[r²SCAN+rVV10] barium ruthenium silver nitride (Ba2RuAgN) (P4/mmm, no. 123): interband ε_2 at 0.5 eV = 2.0, interband ε_2 at 0.75 eV = 9.6, interband ε_2 at 1 eV = 17, interband ε_2 at 1.25 eV = 17, interband ε_2 at 1.5 eV = 20, interband ε_2 at 2 eV = 11
[DFT-r2SCAN] lanthanum platinum zinc germanide (La2PtZn4Ge3) (P-4m2, no. 115): ħω_p = 3.77 eV, √⟨v_F²⟩ = 5.47 ×10⁵ m/s, ρλ = 21.1 ×10⁻¹⁶ Ω m², minimum plasma frequency = 2.27 eV, maximum plasma energy ħω_p = 4.33 eV, resistivity–mean free path product along the best axis = 17.1 ×10⁻¹⁶ Ω m²
[DFT-r2SCAN] calcium gallium nitride (Ca3GaN3) (P21/c, no. 14): average volume of calcium atoms by Bader partitioning = 12.8 Å3, average volume of gallium atoms by Bader partitioning = 10.2 Å3, average volume of nitrogen atoms by Bader partitioning = 18.4 Å3
[r²SCAN+U] thallium chromium fluoride (Tl2CrF6) (P-3m1, no. 164): electron DOS effective mass = 14 m₀, effective density of states in the conduction band at 300 K = 1.3e+21 per cm³, gap to the next-higher conduction band in the same spin channel = 1.46 eV, hole mass = 3.8 m₀, hole density-of-states effective mass = 8.8 m₀, N_v at 300 K = 6.6e+20 per cm³
[DFT-r2SCAN] Sc2ZrTiO (P4/mmm): magnetic moment per atom = 0.00 μ_B/atom
[r²SCAN+rVV10] barium palladium zinc antimonide (BaPdZnSb2) (P4/nmm, no. 129): interband ε_2 at 0.5 eV = 58, interband ε_2 at 0.75 eV = 30, interband ε_2 at 1 eV = 20, interband ε_2 at 1.25 eV = 16, interband ε_2 at 1.5 eV = 11, interband ε_2 at 2 eV = 11
[r²SCAN+rVV10] KTaOBr4 (C2): principal component of the electric field gradient at the potassium site = 0.77 ×10²¹ V/m², (V_xx − V_yy)/V_zz at the K site = 0.53, magnitude of e²qQ/h at the K site = 1.13 MHz, highest-frequency K NQR line = 0.589 MHz, principal component of the electric field gradient at the tantalum site = -58.1 ×10²¹ V/m², (V_xx − V_yy)/V_zz at the Ta site = 0.07
[DFT-r2SCAN] Rb4IrO6 (R-3c): ħω_p = 0.22 eV, √⟨v_F²⟩ = 0.49 ×10⁵ m/s, ρλ = 516 ×10⁻¹⁶ Ω m², minimum plasma frequency = 0.21 eV, maximum plasma energy ħω_p = 0.23 eV, resistivity–mean free path product along the best axis = 482 ×10⁻¹⁶ Ω m²
[DFT-r2SCAN] intermetallic ScNb2Co9 (R-3m, no. 166): ħω_p = 2.64 eV, √⟨v_F²⟩ = 1.84 ×10⁵ m/s, ρλ = 15.4 ×10⁻¹⁶ Ω m², minimum plasma frequency = 2.36 eV, maximum plasma energy ħω_p = 2.77 eV, resistivity–mean free path product along the best axis = 14.0 ×10⁻¹⁶ Ω m²
[r²SCAN+rVV10] potassium calcium beryllium chloride (KCaBeCl5) (C2/c, no. 15): calculated direct gap E_g^dir = 6.31 eV
[DFT-r2SCAN] FrBi(SeO4)2 (R-3, no. 148): energy above hull (E_hull) = 0.0 meV/atom, mass per unit volume = 5.19 g/cc, DFT+SOC formation energy = -1.052 eV per atom
[r²SCAN+U+rVV10] C14H20MnN2O14 (P-1, no. 2): electron effective mass = 18.00 m₀
[DFT-r2SCAN] strontium platinum silver antimonide (Sr2Pt3AgSb4) (P-4m2, no. 115): interband ε_2 at 0.5 eV = 46, interband ε_2 at 0.75 eV = 36, interband ε_2 at 1 eV = 31, interband ε_2 at 1.25 eV = 23, interband ε_2 at 1.5 eV = 17, interband ε_2 at 2 eV = 7.7
[DFT-r2SCAN] Cs2RuO2F4 (C2/m): hole effective mass along the b axis = 17 m₀, hole effective mass along a = 42 m₀
[r²SCAN+rVV10] barium yttrium telluride (Ba2Y3Te6) (C2/m, no. 12) (remark: metallic, and in good metals electrons carry most of the heat): ratio of bulk to shear moduli (K/G) = 1.73, longitudinal speed of sound = 3.55 km s⁻¹, sound velocity v_T (shear mode) = 2.03 km s⁻¹, average sound velocity = 2.25 km s⁻¹, T_Debye = 201 K, amorphous limit of the lattice thermal conductivity = 0.38 W m⁻¹ K⁻¹
[DFT-HSE06] chromium tantalum oxide (Cr3Ta8O24) (Pmm2, no. 25): max. abs. magnetic moment per Cr atom (within atomic spheres) = 2.68 μB
[DFT-r2SCAN] intermetallic PuPd6Au (P4/mmm, no. 123): occupation n_5d per Au atom = 9.7, centroid of the occupied Au 5d PDOS (E_F = 0) = -4.03 eV
[r²SCAN+rVV10] Cs2NaSmI6 (Fm-3m) (remark: 4f levels left out): calculated direct gap E_g^dir = 3.49 eV, calculated electronic band gap E_g with SOC included = 3.25 eV, calculated direct band gap with SOC = 3.25 eV
[DFT-r2SCAN] alpha-VIr (Cmmm): small-sphere absorption in water over the 400–700 nm range = 5.8 μm²/μm³, small-sphere absorption in water over the 700–1350 nm range = 1.9 μm²/μm³
[r²SCAN+U] MgNi2(PO4)2 (C2/c, no. 15): enthalpy of formation = -2.28 eV per atom
[DFT-r2SCAN] silver cadmium zirconium fluoride (AgCd3Zr3F20) (P63/m, no. 176): average Bader charge of Ag = 1.33 e, average Bader charge of Cd = 1.57 e, average Bader charge of Zr = 2.91 e, average Bader charge of F = -0.74 e
[r²SCAN+U] lithium cobalt phosphate (Pnma, no. 62): elastic constant C44 = 46.3 GPa, elastic constant C55 = 55.1 GPa, elastic constant C66 = 54.4 GPa
[DFT-r2SCAN] tantalum nickel arsenide (TaNi9As2) (P4/mmm, no. 123): DOS at the Fermi level (SOC included) = 0.48 per eV per atom
[DFT-r2SCAN] strontium iron gallium oxide (Sr3Fe2GaO9) (P-3m1, no. 164): Curie point temperature = 352 K, T_MFA = 505 K, asymptotic Curie temperature = 505 K, magnon bandwidth = 140 meV
[DFT-r2SCAN] intermetallic SrTiRh (P4/nmm, no. 129): occupation n_3d per Ti atom = 2.8, centroid of the occupied Ti 3d PDOS (E_F = 0) = -2.24 eV, occupation n_4d per Rh atom = 8.5, centroid of the occupied Rh 4d PDOS (E_F = 0) = -3.06 eV
[DFT-r2SCAN] Ba2(BO3)Cl (P-3m1, no. 164): average volume of barium atoms by Bader partitioning = 24.5 Å3, average volume of boron atoms by Bader partitioning = 1.7 Å3, average volume of oxygen atoms by Bader partitioning = 15.5 Å3, average volume of chlorine atoms by Bader partitioning = 35.3 Å3
[r²SCAN+rVV10 shifted to the HSE06 gap] CsRbAg2HfSe4 (P2): RI (long-wavelength limit) = 2.26, electronic dielectric constant = 5.12, real refractive index (589 nm) = 2.40, long-wavelength birefringence = 0.036, Δn at 589 nm = 0.039, V-number = 12
[DFT-r2SCAN] intermetallic MgNiAl4 (Cmcm, no. 63): average Bader charge of Mg = 1.58 e, average Bader charge of Ni = -3.86 e, average Bader charge of Al = 0.57 e
[r²SCAN+rVV10] Rb2ZnSiTe4 (I-42m, no. 121): ab-plane hole mass = 0.74 m₀, m_h* (∥ c) = 0.91 m₀
[DFT-r2SCAN] AgGaAl4S8 (P-42m): occupation n_4d per Ag atom = 9.8, band center ε_4d − E_VBM of occupied Ag states = -2.71 eV, occupation n_4s per Ga atom = 1.0, band center ε_4s − E_VBM of occupied Ga states = -8.57 eV, occupation n_4p per Ga atom = 1.7, occupation n_3p per Al atom = 1.6
[DFT-r2SCAN] intermetallic BaMgPt2Ga2 (P-3m1, no. 164): N(E_F) = 0.44 per eV per atom
[DFT-r2SCAN] intermetallic PdAl (P213, no. 198): interband ε_2 at 0.5 eV = 17, interband ε_2 at 0.75 eV = 38, interband ε_2 at 1 eV = 44, interband ε_2 at 1.25 eV = 30, interband ε_2 at 1.5 eV = 26, interband ε_2 at 2 eV = 17